Computed values

r2SCAN ΔSCF gives a complex of a lithium substitutional on aluminum and a carbon substitutional on nitrogen in wurtzite aluminum nitride (charge -1, atom: Li with 3 N at 1.94 to 1.95 Å and 1 C at 2.49 Å, part of the defect) (remark: such values missed their lab check, which had only other elements) a Li 1s core-level binding energy shift relative to substitutional Li on the Al site in charge state -2 of 1.01 eV, an initial-state component of the Li 1s XPS chemical shift, referenced to lithium substituting for aluminum in the -2 charge state of 1.08 eV and a final-state screening term in ΔEB(Li 1s) relative to Li_Al(q = -2) of -0.07 eV.

r2SCAN ΔSCF predicts that a complex of a silicon substitutional on gallium and a lithium substitutional on gallium in beta-gallium(III) oxide [#12] (charge -1, on the Ga site with 4 O at 1.84 to 1.87 Å and the Ga site with 6 O at 1.94 to 2.07 Å, atom: Li with 6 O at 2.00 to 2.25 Å, part of the defect) (remark: such values missed their lab check, which had only other elements) has a Li 1s core-level binding energy shift relative to substitutional Li on the Ga site in charge state -2 of 0.54 eV, an initial-state component of the Li 1s XPS chemical shift, referenced to lithium substituting for gallium in the -2 charge state of 0.50 eV and a final-state screening term in ΔEB(Li 1s) relative to Li_Ga(q = -2) of 0.04 eV.

r2SCAN ΔSCF gives As on N's site next to Li on Ga's site in wurtzite GaN [P63mc] (charge 0, atom: Li with 3 N at 1.91 to 1.94 Å, 1 As at 2.39 Å and 2 Ga at 2.55 Å, part of the defect) (remark: such values missed their lab check, which had only other elements; HSE06 may give another structure) a Li 1s core-level binding energy shift relative to substitutional Li on the Ga site in charge state -2 of 1.86 eV, an initial-state component of the Li 1s XPS chemical shift, referenced to lithium substituting for gallium in the -2 charge state of 2.22 eV and a final-state screening term in ΔEB(Li 1s) relative to Li_Ga(q = -2) of -0.36 eV.

PBEsol ΔSCF on r2SCAN geometries gives F on O's site next to Li on Be's site in wurtzite BeO [P63mc] (charge 0, atom: Li with 3 O at 1.79 to 1.80 Å and 1 F at 1.85 Å, part of the defect) (remark: such values missed their lab check, which had only other elements) a Li 1s core-level binding energy shift relative to substitutional Li on the Be site in charge state -1 of 1.31 eV.